First-principles data

We ran HSE06 on r²SCAN geometries on Si substituting for C at the C core of a 90° Shockley partial in SiC (F-43m, no. 216) (Burgers vector 1/6⟨112⟩, line along ⟨110⟩, glide plane (111), core structure: glide set, with the double-period reconstruction, one defect per 12.3 Å of line) (remark: the same calculation in r2SCAN missed its lab check in Si) and found that its defect–dislocation binding energy for q = 0, positive for attraction is 3.08 eV and its defect–dislocation binding energy for q = +1, positive for attraction is 3.54 eV.